Calculated properties

* alpha-PbO2-type germanium dioxide (Pbcn), Ru incorporated on the Ge sublattice, 1 in every 8 substituted: DFT-r2SCAN net spin magnetization integrated over the cell 2 Bohr magnetons
* Mg2TiSiN4 (Pmn21), P substituting for N (site 1 of 3), 1 in 16: DFT-r2SCAN energy of substitution 3.4 eV
* IrRhAl4, thin film exposing the (010) face, thickness ≈ 7 Å, indices referred to the ordered cell, Ni substituted for the outermost Al: DFT-PBEsol mean NN distance 2.416 Å, separation of the outermost nuclei along the surface normal 5.093 Å, nearest-neighbour distance from a substitution site to the rest of the slab 2.353 Å
* zirconium trisulfide, Cl incorporated on the S sublattice (3-fold site) in a sheet, x_Cl = 8.33%: DFT-r2SCAN (remark: doubtful) net spin magnetization integrated over the cell 0.200 Bohr magnetons, largest single-site spin moment (m_max) 0.105 Bohr magnetons
* Mg9LaSc2 (C2/m), Ti incorporated on the Sc sublattice, 1 in every 6 substituted: DFT-r2SCAN density of states N(E) averaged over approximately E_F ± 0.4 eV 0.739 states/eV per atom, spin polarization near the Fermi level 7.04 %, net spin magnetization integrated over the cell 4.371 Bohr magnetons, largest single-site spin moment (m_max) 1.998 Bohr magnetons
* VNbO4 (I41/a), (001)-oriented surface, thickness t = 7.6 Å: BEEF-vdW largest single-site spin moment (m_max) 1.770 Bohr magnetons
* Ca2ZrO4 (Pbam), (010) surface, 9.8 Å film: r²SCAN+D3(BJ)-ATM E_surf 1.4 J/m2
* ZrRh5P (P4/mmm), neutral Rh monovacancy (12-fold site), relative to the pure elements, supercell of 28 atoms: r²SCAN+SOC formation enthalpy 2.2 eV